orthorhombic intermetallic CoBe$_{2}$ (space group Cmcm, orthorhombic), (041) face, nonmagnetic calculation; r²SCAN; E$_{vac}$ − E$_{F}$ 4.04 eV
orthorhombic iron copper germanide Fe$_{2}$CuGe$_{2}$ (space group Pmma, orthorhombic), (012) face; r²SCAN; E$_{vac}$ − E$_{F}$ 4.67 eV
Mn5Co6Ga (space group Cmmm), (132) surface; r²SCAN; E$_{vac}$ − E$_{F}$ 4.44 eV
Y12Pd6Al (space group Im-3), (411) surface; r²SCAN; E$_{vac}$ − E$_{F}$ 3.02 eV
orthorhombic intermetallic BaMg$_{10}$Ag$_{2}$ (space group Fmmm, orthorhombic), (021) face; r²SCAN; E$_{vac}$ − E$_{F}$ 3.51 eV
tetragonal actinium germanide AcGe$_{2}$ (space group I4$_{1}$/amd, tetragonal), (107) face; r²SCAN; E$_{vac}$ − E$_{F}$ 3.65 eV
orthorhombic calcium nickel silicide Ca$_{3}$Ni$_{4}$Si$_{4}$ (space group Immm, orthorhombic), (107) face, nonmagnetic calculation; PBEsol; E$_{vac}$ − E$_{F}$ 3.79 eV
monoclinic dysprosium iridium selenide Dy$_{6}$IrSe$_{5}$ (space group C2/m, monoclinic), (10$\bar{1}$) face; r²SCAN; E$_{vac}$ − E$_{F}$ 3.02 eV